Simulation summary

HSE06 gives interstitial O near the interface of amorphous HfO2 on amorphous SiO2 (1.0 Å into the amorphous HfO2 from interface 2, bonded to 2 Hf + 1 O at charge +2, bonded to 2 Hf + 1 Si at charge -2) (remark: one site in one model; a metastable level; this method missed its lab check) a thermodynamic transition level ε(+2/+1) relative to the valence band maximum of amorphous HfO2 of 1.62 eV, a (+2/+1) charge transition level below the CBM of amorphous HfO2 of 3.93 eV, a thermodynamic transition level ε(+2/+1) relative to the valence band maximum of amorphous SiO2 of 2.10 eV and a (+2/+1) charge transition level below the CBM of amorphous SiO2 of 5.37 eV.